With DFT-HSE06, we obtain for the Al–Zr complex (AlLa–ZrLa) in hexagonal lanthanum oxide (P-3m1, no. 164) (charge 0, spin 1/2, about Cs symmetry, nucleus: O with 1 Al at 1.78 Å, 1 Zr at 2.34 Å and 2 La at 2.51 Å, 2.34 Å from the atom with the most spin) (remark: this charge is never the stable one) an isotropic ¹⁷O hyperfine coupling a of -13.3 MHz, an axial ¹⁷O hyperfine coupling b (A∥ = a + 2b) of -2.49 MHz, a quadrupole coupling eQVzz/h of ¹⁷O of -1.52 MHz, a field-gradient asymmetry η of 0.27, a net spin on the atom (in its Voronoi cell) of 0.052 electrons and a net s spin on the atom (in its PAW sphere) of 0.001 electrons. With r2SCAN on r2SCAN+rVV10 geometries, we obtain for a Ru atom (in C5H5O3Ru; bonded to 3 C, and to 2 O of the surface) of the adsorbed product of the step O-Ru(C5H5)* + O3 → O-Ru(C5H5O3)* (earlier: RuCp2 binds at O-H and loses Cp as CpH) on silanol-terminated SiO$_{2}$ (α-cristobalite, (101) face) with 4.9 single ≡Si–OH sites per nm² (at a coverage of 0.61/nm²) (remark: the product may have lower forms) a Bader charge of Ru (ground state) of 0.91 e, a Bader charge of Ru (with the core hole, counting its charge) of 0.77 e, a local spin moment of Ru (ground state) of 1.80 μB, a local spin moment of Ru (with the core hole) of 1.31 μB and an adsorbate's gain of Bader electrons with the core hole (which overstates the charge transfer) of 0.41. Calculations on a Sb-on-Si substitution (SbSi) in Mo$_{3}$Si (trimolybdenum silicide) (Pm-3n, no. 223) with DFT-r2SCAN yield a Bader charge of Sb of -0.57 e, a magnetic moment of Sb of 0 μB, a relaxation volume of 7.9 Å³ and a shortest Sb-Mo distance of 2.80 Å. Calculations on HCHO adsorbed on Al/Ru-terminated RuAl(110) with detailed balance with unit sticking on optB88-vdW//rev-vdW-DF2 (remark: the same calculation in rev-vdW-DF2 missed its lab check on binding energies) yield a log10 of the desorption rate constant in s⁻¹ (200 °C) of 0.3, a log10 of the desorption rate constant in s⁻¹ (300 °C) of 3.2 and a log10 of the desorption rate constant in s⁻¹ (400 °C) of 5.3. Calculations on B on Si's site next to O on C's site in 4H-SiC (P63mc) (4H polytype, charge +1, Cs symmetry, local vibrational mode: the highest of 2, mostly of atoms other than the defect's B and O, in a phonon gap) with PBEsol at r2SCAN's lattice (remark: its lab check passed, but had no case like this) yield a harmonic wavenumber of 691 cm-1. With harmonic transition-state theory on r2SCAN+rVV10//rev-vdW-DF2, we obtain for the reaction Ir(C2H4)2(Cp)* → Ir(cyclo[CCHCHCHCH])(C2H4)2* + H* on Ir(111) precovered with 1.2 (Cp) per nm² (A = 1.61 nm²) (remark: the same calculation in rev-vdW-DF2 missed its lab check on clean surfaces' barriers; may be too fast, as any rise to the separated fragments isn't counted) a log10 of the forward rate constant in s⁻¹ (200 °C) of 12.1, a log10 of the forward rate constant in s⁻¹ (300 °C) of 12.1 and a log10 of the forward rate constant in s⁻¹ (400 °C) of 12.2. Calculations on an O atom (bonded to 2 In and 1 Zn; 3.43 Å from the defect) at an O vacancy holding two H (charge +2; as one H on metal and a hydroxyl; the missing O was bonded to 2 In and 2 Zn; nearest metals Zn at 1.9 Å, In at 2.2 Å, In at 2.5 Å, Zn at 2.6 Å and Ga at 3.3 Å) in a-InGaZnO (In:Ga:Zn = 1:1:2) with HSE06 on r2SCAN geometries (remark: such values missed their lab check; a learned potential made the glass) yield a quadrupole coupling C_Q of ¹⁷O of 4.32 MHz. With DFT-HSE06, we obtain for Ge on Si's site near the interface of SiO2 on Si0.75Ge0.25(110) strained to Si (2.0 Å into the amorphous SiO2 from interface 1, at a site bonded to 4 O) (remark: one site in one model; shallow levels aren't counted) a stable charge across the gap of Si0.75Ge0.25 of 0.00 e. With rev-vdW-DF2//r2SCAN+rVV10, we obtain for SiH$_{2}$Cl$_{2}$/GaAs(100)(2×2) with As–S dimer termination (not dissociated, surface concentration 0.78E14 cm-2) (remark: not checked against measurements) an adsorption energy (negative if bound) of -0.47 eV. With r2SCAN+rVV10, we obtain for a gain peak (mostly the symmetric C-H stretch of CH3 bonded to N) in the infrared difference spectrum (after less before, reacting groups only, field normal to the surface, 20 cm-1 line width) of the step SiMe3(NMe2) → SiMe3* + NMe2* on bare (010) facet of β-phase Ga$_{2}$O$_{3}$ (simulation cell of 1.4 nm²) (remark: such values missed their lab check in r2SCAN+rVV10; the product may have lower forms) a harmonic wavenumber of 2994 cm-1. Calculations on a Si-on-Al substitution (SiAl) in InAlP$_{2}$ (P-4m2, no. 115) with DFT-r2SCAN (remark: this charge state isn't settled) yield a distance from the Si atom to its nearest neighbour, P (charge 0) of 2.35 Å and a displacement of the Si atom from the lattice site (charge 0) of 0.18 Å. With harmonic transition-state theory on r2SCAN+rVV10//rev-vdW-DF2, we obtain for the reaction Si3H8* → SiH3SiH2* + SiH3* on Si-terminated TaSi2(10-12) precovered with 7.9 CH3 per nm² (1.53 nm² cell) (remark: the same calculation in rev-vdW-DF2 missed its lab check on clean surfaces' barriers; the surface itself rearranges; the layer rearranges into a higher form than its reference, and a lower one may exist; an adsorbed state may be short-lived; the layer has a lower arrangement that the search missed; counts from the reactant's rearranged layer; the top may be too high, as its layer is in a higher form than the reactant's; further bonds break past the saddle) a log10 of the backward rate constant in s⁻¹ (300 °C, per site at unit coverages) of -6.2.